{"formula": "orthorhombic GaNb", "sg": "Cmcm, #63", "xc": "PET-OMAD-S (machine-learned potential)", "E_f [eV per atom]": -0.37}
{"formula": "Zr2VN", "sg": "Immm", "xc": "DFT-PBEsol", "E_f [eV per atom]": -0.91}
{"formula": "triclinic Al3Gd2LaTe6", "sg": "P1, #1", "xc": "DFT-PBEsol", "E_f [eV per atom]": -1.02}
{"formula": "CaLiLuIn", "sg": "F-43m", "xc": "DFT-PBEsol", "E_f [eV per atom]": -0.25}
{"formula": "ZnCdHg2SeTe3", "sg": "Pmm2", "xc": "N12", "E_f [eV per atom]": -0.27}
{"formula": "orthorhombic AgMoTaW", "sg": "Cmm2, #35", "xc": "hybrid DFT (HSE06)", "E_f [eV per atom]": 0.31}
{"formula": "monoclinic AlCl8Cu2Ga", "sg": "C2, #5", "xc": "SOGGA", "E_f [eV per atom]": -1.04}
{"formula": "WPt2", "sg": "Immm", "xc": "DFT (r2SCAN)", "E_f [eV per atom]": -0.34}
{"formula": "tetragonal AgBaLiY", "sg": "I4/mmm, #139", "xc": "DFT-PBEsol", "E_f [eV per atom]": -0.07}
{"formula": "rhombohedral N2Y3", "sg": "R-3m, #166", "xc": "DFT (r2SCAN)", "E_f [eV per atom]": -1.53}
{"formula": "trigonal As2In4NSb", "sg": "P3m1, #156", "xc": "BEEF-vdW", "E_f [eV per atom]": 0.10}
{"formula": "monoclinic CoCu10Ni", "sg": "C2/m, #12", "xc": "DFT (r2SCAN)", "E_f [eV per atom]": 0.05}
{"formula": "zircon-type scandium vanadate", "xc": "DFT (LDA)", "remark": "doubtful: it includes the strain energy of another functional's geometry", "E_f [eV per atom]": -3.33}
{"formula": "rhombohedral copper gallium diselenide (CuGaSe2)", "sg": "R-3m, #166", "xc": "DFT (r2SCAN)", "E_f [eV per atom]": -0.30, "experiment": "CuGaSe2 (I-42d): formation enthalpy -316.6 kJ/mol"}
{"formula": "cubic hafnium silicate (HfSiO4)", "sg": "F-43m, #216", "xc": "SevenNet-l3i5 (machine-learned potential)", "E_f [eV per atom]": -3.07, "experiment": "HfSiO4 (hafnon (zircon structure), I41/amd): formation enthalpy -2050.6 kJ/mol (298 K, drop solution calorimetry)"}
{"formula": "Cd3Zn3S5Te", "sg": "P3m1", "xc": "hybrid DFT (HSE06)", "remark": "doubtful: it includes the strain energy of another functional's geometry", "E_f [eV per atom]": -0.73}
{"formula": "tetragonal AsB4P2Sb", "sg": "P-4m2, #115", "xc": "DFT (LDA)", "E_f [eV per atom]": -0.06}
{"formula": "CdZn3O4", "sg": "R3m", "xc": "TPSS", "remark": "doubtful: it includes the strain energy of another functional's geometry", "E_f [eV per atom]": -1.28}
{"formula": "tetragonal Cd2GeN4Si", "sg": "I-4, #82", "xc": "PBEsol+D3(BJ)", "E_f [eV per atom]": -0.45}
{"formula": "LiMgIrSn", "sg": "F-43m", "xc": "hybrid DFT (HSE06)", "E_f [eV per atom]": -0.52}
{"formula": "Mo5WCo2", "sg": "P-4m2", "xc": "SevenNet-0 (machine-learned potential)", "E_f [eV per atom]": -0.06}
{"formula": "tetragonal AgCu6Ir", "sg": "P4/mmm, #123", "xc": "PET-MAD-S 1.6 (machine-learned potential)", "E_f [eV per atom]": 0.08}
{"formula": "orthorhombic AlLuO8Ta2", "sg": "Imm2, #44", "xc": "hybrid DFT (HSE06)", "E_f [eV per atom]": -3.12}
{"formula": "monoclinic Cu3GaO6Sc2", "sg": "C2/m, #12", "xc": "vdW-DF-C09", "E_f [eV per atom]": -2.19}
{"formula": "orthorhombic CN2Nb2Ru2", "sg": "Imm2, #44", "xc": "r2SCAN+SOC", "E_f [eV per atom]": -0.28}
{"formula": "rhombohedral Al4BP5", "sg": "R3m, #160", "xc": "optB86b-vdW", "remark": "doubtful: it includes the strain energy of another functional's geometry", "E_f [eV per atom]": -0.45}
{"formula": "cubic AgCuLaY", "sg": "F-43m, #216", "xc": "r2SCAN+SOC", "E_f [eV per atom]": -0.20}
{"formula": "Hf2SnS4Te2", "sg": "Cm", "xc": "r2SCAN-L", "remark": "doubtful: it includes the strain energy of another functional's geometry", "E_f [eV per atom]": -1.08}
{"formula": "tetragonal Au3Ni", "sg": "I4/mmm, #139", "xc": "DFT (r2SCAN)", "E_f [eV per atom]": 0.10}
{"formula": "ScCoRhSi2", "sg": "I-4m2", "xc": "r2SCAN-L", "E_f [eV per atom]": -0.81}
{"formula": "hexagonal Ga3NiPt2Ti3", "sg": "P-62m, #189", "xc": "DFT (r2SCAN)", "E_f [eV per atom]": -0.81}
{"formula": "tetragonal Ag3Pt", "sg": "P4/mmm, #123", "xc": "TPSS", "E_f [eV per atom]": 0.00}